formula & space group & theory & remark & mixing enthalpy with respect to R3m KHfTe₂ and R3m CsHfTe₂ [meV per atom] \\
\hline
CsK3Hf4Te8 & R3m & DFT-LDA & doubtful: it includes the strain energy of another functional's geometry & 9.154 \\